{"compound": "BeHgZn₃Se₅", "space_group": "C2, No. 5", "system": "Imm2-type order, 20% pairs of dissimilar atoms", "method": "DFT (r2SCAN)", "relative energy taking the Imm2 atomic ordering with 40% unlike-species pairs as zero [meV per atom]": -1.551}